Relaxed structures from a DFT study of La on Al's site next to Y on Al's site in Al2O3 (R-3c)

They can include metastable forms and reference structures, such as a clean host or a free molecule. Learned potentials proposed many of the starting structures, and made any amorphous part.

A periodic cell (Al74LaO114Y, charge +2, net moment 2 μB), relaxed in HSE06:
190
Lattice="4.7529 10.9763 -4.3267 7.1293 -9.6043 -4.3267 -11.8822 -1.372 -4.3267" pbc="T T T"
O -0.727 -1.481 -11.893
O 1.64 0.105 -11.904
O -0.916 1.373 -11.921
Al -0.012 0.005 -11.05
Al 0.028 -2.715 -10.557
Al -2.369 1.392 -10.585
Al 2.4 1.345 -10.543
Y -2.361 -6.837 -10
O -3.802 -4.131 -9.753
O -4.009 -1.252 -9.757
O -4.009 1.282 -9.758
O 0.743 1.282 -9.768
O 3.102 2.855 -9.778
O 0.93 4.105 -9.765
O -1.449 -5.055 -9.718
O 0.967 -4.079 -9.714
O 3.116 -2.84 -9.729
O -1.642 -2.738 -9.741
O 5.476 -1.266 -9.741
O 0.741 -1.234 -9.729
O -1.44 0.04 -9.744
O 3.302 -0.012 -9.73
O 5.469 1.253 -9.736
O -1.648 2.863 -9.737
O -3.829 4.115 -9.724
O -1.663 5.382 -9.71
Al -4.851 -5.408 -8.856
Al 0.1 -5.438 -8.856
Al 2.384 -1.366 -8.878
Al 7.119 -1.371 -8.91
Al -2.358 -1.309 -8.9
Al 0.001 2.74 -8.897
Al 4.747 2.744 -8.908
Al -4.737 2.762 -8.898
Al -2.388 6.835 -8.865
Al -4.683 0.063 -8.492
Al -4.857 -8.184 -8.372
Al 2.387 -4.079 -8.402
Al -2.325 -4.044 -8.39
Al 0.021 0.011 -8.402
Al 4.745 0.007 -8.401
Al 9.516 0.001 -8.422
Al -2.363 4.118 -8.4
Al 2.376 4.104 -8.41
Al -4.784 8.179 -8.387
O -0.807 -6.797 -7.753
O -3.098 -8.293 -7.722
O -3.262 -5.515 -7.676
O -5.531 -1.416 -7.717
O -0.93 -9.643 -7.56
O 1.45 -5.487 -7.563
O -5.493 -4.211 -7.559
O 3.987 -4.209 -7.551
O -3.108 -2.621 -7.568
O 1.651 -2.617 -7.564
O 6.396 -2.634 -7.581
O -0.919 -1.358 -7.569
O 3.84 -1.377 -7.576
O 8.587 -1.368 -7.582
O -3.089 -0.099 -7.589
O 1.66 -0.101 -7.565
O 6.405 -0.117 -7.583
O -5.374 1.504 -7.582
O -0.729 1.491 -7.592
O 4.02 1.499 -7.582
O 8.781 1.482 -7.58
O 1.454 2.741 -7.587
O 6.205 2.749 -7.597
O -3.268 2.762 -7.563
O -5.47 4.003 -7.556
O -0.72 4.008 -7.587
O 4.034 4.022 -7.608
O 8.77 4.004 -7.567
O -7.848 5.6 -7.582
O -3.107 5.599 -7.56
O 1.653 5.593 -7.591
O -0.929 6.854 -7.571
O -3.111 8.123 -7.593
O -5.527 -6.719 -7.503
O -0.7 -4.215 -7.521
O -7.263 -0.243 -7.527
O -5.678 6.845 -7.543
Al 7.128 1.379 -6.774
Al 0.004 5.482 -6.753
Al -7.166 -6.86 -6.703
Al -2.373 -6.861 -6.725
Al 2.361 -6.871 -6.723
Al -4.696 -2.805 -6.668
Al 0.012 -2.721 -6.714
Al 4.745 -2.739 -6.731
Al 9.563 -2.625 -6.699
Al -6.928 1.397 -6.702
Al -2.359 1.376 -6.736
Al 2.375 1.384 -6.673
Al -4.746 5.491 -6.713
Al 4.751 5.492 -6.739
Al -2.366 9.578 -6.709
Al -2.366 -1.374 -6.256
Al 2.378 -1.363 -6.25
Al 7.151 -1.379 -6.28
Al -0.004 2.743 -6.264
Al 4.759 2.766 -6.285
Al 2.371 6.872 -6.265
Al 2.36 -9.607 -6.236
Al -4.787 -5.522 -6.22
Al 4.676 -5.455 -6.239
Al 0.012 -5.442 -6.216
Al -4.685 2.767 -6.25
Al 7.109 6.815 -6.239
Al -2.381 6.855 -6.239
Al -7.124 -1.434 -6.102
O -8.817 -1.523 -5.458
O 3.184 0.087 -5.455
O -8.429 0.994 -5.532
O 5.707 1.386 -5.457
O 3.105 2.727 -5.477
O 3.07 -8.125 -5.4
O 0.887 -6.861 -5.447
O 5.56 -6.902 -5.414
O -1.648 -5.613 -5.446
O 3.063 -5.599 -5.398
O -8.788 -4.039 -5.392
O -4.017 -4.047 -5.42
O 0.729 -3.994 -5.387
O 5.41 -3.979 -5.384
O -6.182 -2.773 -5.402
O -1.466 -2.753 -5.417
O 3.275 -2.723 -5.38
O -4.008 -1.518 -5.406
O 0.712 -1.497 -5.423
O 5.517 -1.517 -5.427
O -6.277 0.047 -5.354
O -1.672 0.112 -5.42
O 0.865 1.349 -5.446
O -3.815 1.376 -5.404
O -6.383 2.62 -5.412
O -1.65 2.641 -5.406
O -4.027 4.24 -5.396
O 5.497 4.228 -5.416
O 0.711 4.256 -5.447
O -1.477 5.485 -5.415
O 3.314 5.522 -5.42
O 5.48 6.732 -5.395
O 0.717 6.755 -5.425
O 3.089 8.339 -5.402
O 0.914 9.605 -5.409
O 7.487 -5.573 -5.343
Al 4.827 -0.045 -4.697
Al 4.703 -8.259 -4.567
Al -2.368 -4.13 -4.574
Al -0.044 -0.034 -4.613
Al -2.4 4.115 -4.563
Al 2.385 4.205 -4.642
Al 4.73 8.201 -4.553
Al 2.358 -4.115 -4.549
Al -9.531 -0.098 -4.513
Al -4.675 -0.023 -4.541
Al 2.368 -6.859 -4.086
Al -0.023 -2.744 -4.076
Al 4.701 -2.741 -4.071
Al -7.071 1.276 -4.073
Al -2.377 1.387 -4.094
Al -0.074 5.494 -4.135
Al 4.773 5.46 -4.081
Al -4.752 -2.758 -4.049
La 2.429 1.442 -3.552
O -0.932 -4.124 -3.255
O -0.837 -1.297 -3.263
O -0.71 1.268 -3.261
O 3.876 4.019 -3.274
O 1.629 5.47 -3.347
O 1.643 -5.4 -3.24
O 3.812 -4.116 -3.225
O -3.122 -2.878 -3.244
O 1.622 -2.923 -3.223
O -5.468 -1.28 -3.223
O 4.027 -1.242 -3.222
O 1.277 -0.332 -3.226
O -3.296 0.007 -3.24
O -5.473 1.249 -3.225
O -3.133 2.857 -3.246
O 1.378 3.358 -3.211
O -1.025 4.163 -3.247
Al 2.354 -1.508 -2.366
Al -2.422 -1.39 -2.403
Al -0.204 2.803 -2.36
Al -0.052 -0.08 -1.931
O 0.793 1.498 -1.226
O -1.664 -0.117 -1.079
O 0.901 -1.412 -1.03

A periodic cell (Al74LaO114Y, charge +1, net moment 1 μB), relaxed in HSE06:
190
Lattice="4.7529 10.9763 -4.3267 7.1293 -9.6043 -4.3267 -11.8822 -1.372 -4.3267" pbc="T T T"
O -0.747 -1.466 -11.89
O 1.646 0.124 -11.908
O -0.91 1.355 -11.935
Al 0.002 0.003 -11.064
Al -0.031 -2.706 -10.564
Al -2.371 1.365 -10.592
Al 2.394 1.371 -10.597
O -4.044 1.229 -9.765
O 0.757 1.225 -9.752
O -1.549 2.811 -9.81
O 3.122 2.862 -9.754
O -3.886 4.065 -9.777
O 0.96 4.116 -9.777
O -1.637 5.456 -9.793
O -1.639 -5.362 -9.71
O -3.829 -4.116 -9.736
O 0.891 -4.091 -9.719
O -1.659 -2.848 -9.724
O 3.079 -2.825 -9.681
O -4.038 -1.273 -9.741
O 0.713 -1.253 -9.722
O 5.484 -1.245 -9.733
O -1.465 -0.009 -9.738
O 3.303 0.014 -9.731
O 5.487 1.266 -9.737
Al 0.082 2.683 -8.965
Al -4.756 -5.487 -8.9
Al -0.006 -5.482 -8.877
Al -2.399 -1.379 -8.897
Al 2.362 -1.344 -8.881
Al 7.131 -1.313 -8.888
Al -4.805 2.697 -8.944
Al 4.764 2.75 -8.903
Al -2.39 6.923 -8.945
Al 2.424 4.173 -8.46
Al -4.764 -8.226 -8.409
Al -2.376 -4.123 -8.402
Al 2.342 -4.079 -8.4
Al -4.789 -0.006 -8.421
Al -0.031 -0.008 -8.407
Al 4.752 -0.009 -8.422
Al 9.507 0.013 -8.407
Al -4.746 8.248 -8.4
La -2.283 4.092 -7.865
O 1.568 2.708 -7.672
O -0.931 -9.573 -7.574
O -3.111 -8.343 -7.593
O -5.481 -6.742 -7.59
O -0.73 -6.742 -7.574
O -3.295 -5.494 -7.589
O 1.458 -5.483 -7.585
O -5.469 -4.225 -7.6
O -0.726 -4.226 -7.561
O 4.019 -4.223 -7.585
O -3.105 -2.663 -7.563
O 6.397 -2.635 -7.593
O -5.683 -1.385 -7.579
O -0.929 -1.379 -7.557
O 3.835 -1.378 -7.571
O 8.586 -1.359 -7.563
O -3.143 -0.202 -7.577
O 1.65 -0.127 -7.584
O 6.398 -0.113 -7.578
O -5.627 1.427 -7.6
O -0.793 1.495 -7.601
O 4.033 1.479 -7.584
O 8.78 1.486 -7.583
O -3.541 2.381 -7.57
O 6.204 2.741 -7.579
O -5.47 4.002 -7.57
O 4.033 4.011 -7.577
O 8.794 4.001 -7.576
O -7.852 5.615 -7.555
O 1.749 5.672 -7.572
O -3.318 5.944 -7.555
O -0.922 6.838 -7.588
O -3.079 8.244 -7.592
O 1.637 -2.629 -7.547
O -0.11 3.995 -7.537
O -5.723 6.912 -7.546
Al -2.378 -6.861 -6.755
Al -7.121 -6.864 -6.66
Al 2.349 -6.859 -6.715
Al -4.759 -2.753 -6.74
Al -0.003 -2.753 -6.717
Al 4.761 -2.741 -6.725
Al 9.52 -2.712 -6.703
Al -2.447 1.222 -6.731
Al -7.193 1.341 -6.725
Al 2.459 1.262 -6.705
Al 7.13 1.367 -6.737
Al -4.86 5.546 -6.693
Al 4.77 5.489 -6.726
Al 0.164 5.647 -6.679
Al -2.365 9.661 -6.734
Al -4.747 -5.482 -6.27
Al -7.144 -1.378 -6.255
Al -2.39 -1.424 -6.253
Al -4.836 2.66 -6.251
Al 4.747 2.735 -6.263
Al -2.428 6.95 -6.257
Al 2.385 -9.587 -6.243
Al 0.001 -5.485 -6.247
Al 4.721 -5.5 -6.228
Al 2.387 -1.415 -6.235
Al 7.139 -1.377 -6.247
Al -9.509 2.79 -6.222
Al 7.14 6.843 -6.244
Al 2.45 6.913 -6.24
Y 0.035 2.716 -5.683
O -2.015 2.676 -5.493
O -4.055 4.246 -5.484
O -1.475 5.428 -5.55
O 3.105 -8.11 -5.406
O 0.92 -6.857 -5.414
O 5.675 -6.86 -5.447
O -1.636 -5.58 -5.415
O 3.095 -5.601 -5.404
O 7.847 -5.603 -5.439
O -8.787 -3.984 -5.424
O -4.015 -4.008 -5.407
O 0.734 -4.025 -5.403
O 5.491 -4.03 -5.445
O 3.312 -2.774 -5.408
O -6.197 -2.724 -5.42
O -1.446 -2.746 -5.399
O -8.788 -1.478 -5.414
O -4.029 -1.503 -5.404
O 0.737 -1.547 -5.389
O 5.501 -1.519 -5.415
O 3.202 0.04 -5.422
O -6.449 0.098 -5.391
O -1.657 0.108 -5.422
O 1.103 1.026 -5.392
O -3.931 1.283 -5.377
O -8.626 1.378 -5.435
O 5.662 1.354 -5.428
O -6.441 2.627 -5.398
O 3.073 2.615 -5.425
O 5.449 4.218 -5.417
O 3.353 5.535 -5.387
O 5.505 6.761 -5.386
O 0.752 6.875 -5.413
O 3.124 8.38 -5.396
O 0.934 9.639 -5.399
O 0.932 4.544 -5.336
Al 4.755 -8.227 -4.571
Al -2.362 -4.094 -4.566
Al 2.38 -4.131 -4.551
Al -9.518 0.001 -4.579
Al -4.81 -0.05 -4.552
Al 4.795 -0.042 -4.57
Al -0.012 -0.116 -4.531
Al -2.473 4.17 -4.529
Al 2.489 4.163 -4.527
Al 4.761 8.245 -4.546
Al 2.388 -6.862 -4.071
Al 0.029 -2.775 -4.078
Al 4.752 -2.769 -4.077
Al -4.739 -2.749 -4.097
Al 2.404 1.282 -4.064
Al -7.136 1.382 -4.083
Al -2.485 1.37 -4.093
Al 4.781 5.521 -4.079
Al 0.079 5.55 -4.038
O -0.729 1.337 -3.408
O 1.593 2.834 -3.362
O -0.89 4.088 -3.379
O 1.642 -5.383 -3.252
O -0.882 -4.094 -3.225
O 3.835 -4.133 -3.242
O 1.661 -2.869 -3.239
O -3.088 -2.83 -3.247
O -5.469 -1.266 -3.239
O -0.727 -1.263 -3.238
O 4.033 -1.282 -3.241
O -3.307 0 -3.23
O 1.447 -0.04 -3.196
O 4.005 1.228 -3.239
O -5.5 1.256 -3.228
O -3.135 2.875 -3.23
O 3.826 4.129 -3.233
O 1.684 5.406 -3.172
Al -2.38 -1.35 -2.395
Al 2.387 -1.399 -2.387
Al -0.005 2.74 -2.398
Al 0.028 -0.03 -1.894
O 0.922 -1.378 -1.06
O -1.636 -0.083 -1.114
O 0.717 1.489 -1.118

A periodic cell (Al74LaO114Y), relaxed in HSE06:
190
Lattice="4.7529 10.9763 -4.3267 7.1293 -9.6043 -4.3267 -11.8822 -1.372 -4.3267" pbc="T T T"
O -0.752 -1.464 -11.891
O 1.642 0.128 -11.904
O -0.913 1.357 -11.936
Al -0.002 0.011 -11.063
Al -0.038 -2.704 -10.568
Al -2.364 1.375 -10.584
Al 2.382 1.38 -10.582
O -4.043 1.224 -9.765
O 0.737 1.235 -9.751
O -1.554 2.818 -9.809
O 3.142 2.86 -9.769
O -3.909 4.058 -9.798
O 0.974 4.109 -9.775
O -1.655 5.474 -9.806
O -1.643 -5.365 -9.712
O -3.831 -4.116 -9.734
O 0.889 -4.093 -9.722
O -1.661 -2.852 -9.724
O 3.071 -2.822 -9.676
O -4.037 -1.277 -9.739
O 0.71 -1.254 -9.726
O 5.481 -1.236 -9.729
O -1.472 -0.017 -9.744
O 3.299 0.02 -9.724
O 5.495 1.267 -9.742
Al -4.757 -5.486 -8.891
Al -0.008 -5.483 -8.877
Al -2.399 -1.382 -8.894
Al 2.358 -1.344 -8.877
Al 7.132 -1.32 -8.891
Al -4.811 2.687 -8.947
Al 0.089 2.723 -8.908
Al 4.767 2.747 -8.901
Al -2.392 6.934 -8.943
Al -4.762 -8.222 -8.407
Al -2.379 -4.128 -8.4
Al 2.348 -4.082 -8.398
Al -4.789 -0.008 -8.418
Al -0.031 -0.003 -8.42
Al 4.76 -0.013 -8.42
Al 9.504 0.014 -8.409
Al 2.395 4.101 -8.415
Al -4.751 8.255 -8.4
La -2.359 4.107 -7.865
O 1.611 2.61 -7.657
O -0.933 -9.568 -7.575
O -3.11 -8.339 -7.589
O -5.482 -6.739 -7.585
O -0.727 -6.738 -7.577
O -3.295 -5.494 -7.581
O 1.46 -5.484 -7.587
O -5.47 -4.222 -7.6
O -0.727 -4.227 -7.563
O 4.016 -4.225 -7.583
O -3.107 -2.669 -7.56
O 6.396 -2.632 -7.59
O -5.685 -1.386 -7.579
O -0.93 -1.382 -7.56
O 3.837 -1.381 -7.573
O 8.587 -1.362 -7.565
O -3.146 -0.213 -7.57
O 1.644 -0.153 -7.582
O 6.407 -0.115 -7.578
O -5.642 1.423 -7.603
O -0.822 1.479 -7.624
O 4.078 1.465 -7.578
O 8.779 1.486 -7.582
O -3.556 2.344 -7.563
O 6.216 2.746 -7.577
O -5.465 4.005 -7.573
O 4.036 3.999 -7.572
O 8.794 4.002 -7.578
O -0.233 4.106 -7.609
O -7.855 5.614 -7.555
O 1.753 5.659 -7.566
O -0.942 6.871 -7.585
O -3.088 8.268 -7.592
O 1.636 -2.638 -7.546
O -3.341 5.987 -7.55
O -5.734 6.917 -7.548
Al 2.46 1.28 -6.769
Al -7.123 -6.864 -6.652
Al -2.37 -6.86 -6.734
Al 2.355 -6.858 -6.715
Al -4.762 -2.756 -6.738
Al -0.003 -2.755 -6.718
Al 4.757 -2.741 -6.724
Al 9.515 -2.718 -6.704
Al -2.45 1.218 -6.72
Al -7.203 1.343 -6.727
Al 7.133 1.368 -6.737
Al 4.763 5.485 -6.731
Al -4.867 5.556 -6.689
Al 0.131 5.628 -6.721
Al -2.369 9.673 -6.733
Al -4.752 -5.491 -6.254
Al -7.148 -1.374 -6.258
Al -4.836 2.653 -6.251
Al 4.746 2.729 -6.261
Al 7.133 6.847 -6.251
Al -2.432 6.961 -6.253
Al 2.389 -9.586 -6.244
Al -0.001 -5.49 -6.242
Al 4.733 -5.497 -6.234
Al -2.389 -1.431 -6.25
Al 2.381 -1.404 -6.236
Al 7.136 -1.378 -6.249
Al -9.519 2.783 -6.228
Al 2.432 6.9 -6.242
Y 0.085 2.738 -5.904
O -1.968 2.66 -5.474
O -4.047 4.241 -5.489
O -1.492 5.452 -5.523
O 3.109 -8.11 -5.408
O 0.927 -6.858 -5.414
O 5.675 -6.858 -5.439
O -1.631 -5.595 -5.407
O 3.099 -5.599 -5.407
O 7.844 -5.598 -5.43
O -8.795 -3.977 -5.426
O -4.02 -4.012 -5.4
O 0.733 -4.025 -5.405
O 5.487 -4.023 -5.436
O -1.45 -2.758 -5.399
O 3.307 -2.768 -5.409
O -6.2 -2.716 -5.423
O -8.792 -1.472 -5.414
O -4.03 -1.504 -5.401
O 0.731 -1.545 -5.389
O 5.498 -1.515 -5.416
O 3.199 0.049 -5.434
O -6.447 0.101 -5.392
O -1.658 0.097 -5.416
O 1.092 1.043 -5.385
O -3.924 1.285 -5.368
O -8.622 1.381 -5.43
O 5.668 1.352 -5.424
O -6.44 2.629 -5.399
O 3.083 2.62 -5.411
O 5.447 4.218 -5.417
O 3.348 5.532 -5.386
O 5.499 6.763 -5.388
O 0.736 6.87 -5.426
O 3.117 8.373 -5.398
O 0.932 9.635 -5.4
O 0.914 4.539 -5.333
Al 4.756 -8.226 -4.567
Al -2.361 -4.122 -4.563
Al 2.379 -4.129 -4.555
Al -9.519 0.006 -4.571
Al 4.787 -0.038 -4.574
Al 4.756 8.25 -4.552
Al -0.008 -0.1 -4.531
Al -4.806 -0.046 -4.549
Al -2.454 4.16 -4.532
Al 2.474 4.161 -4.524
Al 2.39 -6.858 -4.072
Al 0.022 -2.773 -4.079
Al 4.75 -2.768 -4.076
Al -4.74 -2.746 -4.094
Al 2.399 1.296 -4.087
Al -7.137 1.384 -4.083
Al -2.462 1.372 -4.088
Al 0.059 5.546 -4.055
Al 4.777 5.521 -4.082
O -0.733 1.305 -3.352
O 1.634 -5.38 -3.261
O 1.61 2.844 -3.33
O -0.905 4.103 -3.341
O -0.883 -4.096 -3.225
O 3.828 -4.132 -3.247
O 1.655 -2.866 -3.241
O -3.09 -2.835 -3.247
O -5.469 -1.26 -3.239
O -0.729 -1.268 -3.24
O 4.028 -1.28 -3.243
O -3.303 -0.001 -3.229
O 1.449 -0.035 -3.2
O 3.999 1.228 -3.241
O -5.499 1.259 -3.229
O -3.132 2.872 -3.23
O 3.825 4.137 -3.231
O 1.673 5.409 -3.176
Al -2.378 -1.357 -2.397
Al 2.38 -1.391 -2.389
Al -0.004 2.743 -2.406
Al 0.018 -0.011 -1.906
O 0.913 -1.369 -1.063
O -1.64 -0.09 -1.107
O 0.719 1.494 -1.109

A periodic cell (Al74LaO114Y, charge +2, net moment 2 μB), relaxed in DD-r2SCAN (32.2% exact exchange):
190
Lattice="4.7188 10.8976 -4.2966 7.0782 -9.5354 -4.2966 -11.797 -1.3622 -4.2966" pbc="T T T"
O -0.722 -1.47 -11.811
O 1.628 0.105 -11.82
O -0.908 1.364 -11.84
Al -0.012 0.006 -10.973
Al 0.031 -2.694 -10.486
Al 2.383 1.334 -10.469
Al -2.349 1.384 -10.516
Y -2.342 -6.792 -9.908
O -1.434 -5.014 -9.652
O -3.774 -4.1 -9.686
O 3.094 -2.818 -9.664
O -1.627 -2.715 -9.673
O 5.438 -1.258 -9.675
O -3.976 -1.241 -9.691
O 0.737 -1.224 -9.663
O -1.429 0.041 -9.677
O 3.279 -0.013 -9.662
O 5.431 1.245 -9.669
O -3.977 1.28 -9.695
O 0.738 1.275 -9.701
O -1.635 2.843 -9.672
O 3.081 2.834 -9.712
O -3.801 4.088 -9.658
O 0.924 4.075 -9.699
O 0.961 -4.048 -9.648
O -1.65 5.345 -9.645
Al -4.818 -5.367 -8.796
Al 0.103 -5.399 -8.798
Al 2.367 -1.356 -8.815
Al 7.068 -1.361 -8.848
Al -2.339 -1.298 -8.837
Al -4.702 2.747 -8.837
Al 0.002 2.722 -8.835
Al 4.714 2.725 -8.846
Al -2.37 6.787 -8.806
Al 9.447 0.001 -8.364
Al -4.64 0.076 -8.445
Al 2.36 4.074 -8.352
Al -4.825 -8.125 -8.32
Al -2.304 -4.013 -8.332
Al 2.37 -4.049 -8.346
Al 0.022 0.013 -8.345
Al 4.71 0.007 -8.344
Al -2.345 4.09 -8.345
Al -4.751 8.121 -8.331
O -3.075 -8.229 -7.673
O -0.802 -6.749 -7.702
O -5.447 -1.427 -7.692
O -3.235 -5.478 -7.627
O 4.006 3.995 -7.556
O -0.921 -9.575 -7.506
O -5.488 -6.671 -7.452
O 1.441 -5.448 -7.514
O -5.451 -4.181 -7.506
O -0.693 -4.184 -7.47
O 3.957 -4.176 -7.5
O -3.083 -2.603 -7.515
O 1.639 -2.599 -7.513
O 6.349 -2.615 -7.528
O 3.814 -1.367 -7.524
O 8.527 -1.36 -7.53
O -0.91 -1.347 -7.517
O -7.193 -0.257 -7.47
O -3.064 -0.094 -7.539
O 1.649 -0.099 -7.514
O 6.359 -0.116 -7.532
O -5.33 1.494 -7.532
O -0.724 1.481 -7.542
O 3.991 1.488 -7.53
O 8.718 1.472 -7.53
O -3.242 2.745 -7.512
O 1.445 2.722 -7.536
O 6.162 2.73 -7.547
O -5.432 3.975 -7.505
O -0.715 3.981 -7.537
O 8.708 3.977 -7.517
O -7.792 5.56 -7.53
O -3.085 5.56 -7.51
O 1.641 5.552 -7.539
O -5.636 6.796 -7.492
O -0.922 6.806 -7.522
O -3.088 8.067 -7.543
Al -7.115 -6.809 -6.659
Al -2.355 -6.812 -6.676
Al 2.344 -6.822 -6.677
Al 0.013 -2.701 -6.668
Al 4.71 -2.717 -6.683
Al -6.874 1.372 -6.661
Al -2.341 1.369 -6.689
Al 7.077 1.37 -6.732
Al 0.003 5.443 -6.708
Al -4.711 5.452 -6.668
Al 4.717 5.453 -6.691
Al -2.348 9.51 -6.661
Al -4.652 -2.796 -6.613
Al 9.498 -2.6 -6.647
Al 2.358 1.374 -6.623
Al 2.344 -9.537 -6.194
Al -4.753 -5.486 -6.18
Al 0.013 -5.404 -6.176
Al 4.642 -5.414 -6.198
Al -2.346 -1.362 -6.214
Al 2.361 -1.351 -6.208
Al 7.099 -1.368 -6.239
Al -4.653 2.746 -6.208
Al -0.003 2.724 -6.222
Al 4.725 2.747 -6.243
Al -2.365 6.807 -6.2
Al 2.354 6.821 -6.222
Al 7.058 6.766 -6.198
Al -7.088 -1.419 -6.049
O -8.362 0.978 -5.489
O 3.049 -8.067 -5.364
O 5.52 -6.852 -5.381
O 0.881 -6.812 -5.411
O -1.635 -5.572 -5.409
O 3.041 -5.557 -5.363
O -8.725 -4.01 -5.356
O -3.986 -4.022 -5.38
O 0.724 -3.967 -5.351
O -6.137 -2.749 -5.371
O -1.455 -2.734 -5.38
O -8.763 -1.513 -5.416
O -3.976 -1.508 -5.369
O 0.707 -1.486 -5.386
O 5.477 -1.5 -5.388
O -1.658 0.112 -5.383
O 3.161 0.086 -5.42
O 0.857 1.34 -5.412
O -3.787 1.366 -5.367
O 5.67 1.378 -5.421
O -6.338 2.597 -5.378
O -1.637 2.624 -5.37
O 3.085 2.71 -5.443
O -3.999 4.209 -5.36
O 0.705 4.227 -5.412
O 5.458 4.198 -5.38
O -1.47 5.447 -5.381
O 3.288 5.482 -5.381
O 0.711 6.706 -5.388
O 5.441 6.684 -5.358
O 3.066 8.278 -5.365
O 0.907 9.536 -5.371
O 7.426 -5.528 -5.307
O 5.37 -3.948 -5.347
O 3.251 -2.702 -5.343
O -6.225 0.041 -5.314
Al 4.787 -0.036 -4.663
Al -0.04 -0.032 -4.582
Al 2.367 4.17 -4.611
Al 4.67 -8.199 -4.538
Al -2.349 -4.101 -4.54
Al 2.341 -4.085 -4.519
Al -9.464 -0.097 -4.477
Al -4.637 -0.022 -4.507
Al -2.386 4.086 -4.533
Al 4.696 8.141 -4.522
Al 2.352 -6.809 -4.061
Al -2.357 1.377 -4.066
Al 4.736 5.419 -4.052
Al -0.08 5.455 -4.111
Al -4.717 -2.737 -4.02
Al -0.023 -2.723 -4.05
Al 4.668 -2.719 -4.044
Al -7.017 1.265 -4.048
La 2.415 1.438 -3.509
O 3.851 3.986 -3.251
O 1.614 5.436 -3.325
O 1.631 -5.362 -3.218
O -0.924 -4.095 -3.232
O 3.785 -4.086 -3.204
O -3.099 -2.857 -3.222
O 1.609 -2.904 -3.202
O -5.428 -1.271 -3.2
O -0.833 -1.288 -3.242
O 3.999 -1.236 -3.197
O 1.266 -0.335 -3.204
O -3.27 0.008 -3.218
O -5.432 1.24 -3.204
O -0.7 1.263 -3.239
O -3.111 2.836 -3.226
O 1.368 3.358 -3.186
O -1.022 4.137 -3.227
Al 2.335 -1.5 -2.351
Al -2.404 -1.38 -2.386
Al -0.199 2.792 -2.349
Al -0.052 -0.079 -1.92
O 0.79 1.492 -1.218
O -1.651 -0.116 -1.073
O 0.891 -1.402 -1.023
